Calculated properties

| Formula | Space group | Case | Method | Remark | Result |
|---|---|---|---|---|---|
| FeGeO2 | P4/nmm | with the lattice vectors of SnGeO2 | rev-vdW-DF2 | - | density of states within about 0.2 eV of the Fermi energy 0.518 states/eV per atom; spin polarization near the Fermi level -54.21 %; maximum site-projected spin moment 2.816 Bohr magnetons |
| B20 PtAl | P213 | - | MEAM (force field) | - | cell volume per atom 15 Å³/atom |
| C20H18 | C2 | ε_biax = +1.2% in the (001) plane | B1WC | - | calculated electronic band gap 4.0 eV |
| Ta2TiSi2 | P4/mbm | - | MACE-MPA-0 (machine-learned potential) | - | incompressibility 203 GPa |
| GaAlHf6P | P-6 | - | rev-vdW-DF2 | - | density of states within about 0.2 eV of the Fermi energy 0.600 states/eV per atom |
| Ga2ZnSeTe3 | C2 | - | DFT-PBEsol | - | ΔE_f -0.4 eV atom⁻¹ |
| SnNiPd2 | P4/mmm | - | DFT-PBEsol | - | cell volume per atom 15 Å³/atom |
| Mn2Fe3Ni2 | I4mm | - | DFT-r2SCAN | doubtful | magnetic moment 1.3 μB/atom |
| Ta2Pd3Au4 | C2/m | - | PET-MAD-S 1.6 (machine-learned potential) | - | ΔE_f -0.2 eV atom⁻¹ |
| Hg2SiGe2 | Cm | - | DFT-r2SCAN | - | cell volume per atom 25 Å³/atom |
| Au2Ni5Sb | I4/mmm | with the lattice vectors of Ni5Mn2Sb | DFT-r2SCAN | - | calculated electronic band gap 0.0 eV |
| Al3Ga3Sb4As2 | P3m1 | - | DFT-PBEsol | - | ΔE_f -0.2 eV atom⁻¹ |